Simulation summary

formula  space group  case  functional  result
RbCuH$_2$  Immm  -  r2SCAN meta-GGA  average volume per atom 17.3 Å3/atom
K2NiF4-type Ba$_2$ZrS$_4$  -  start: r²SCAN  G0W0@r²SCAN  minimum direct band gap E$_g$ (G0W0 on r2SCAN) 2.03 eV; direct QP gap minus fundamental QP gap (G_0W_0 from r2SCAN) 0.24 eV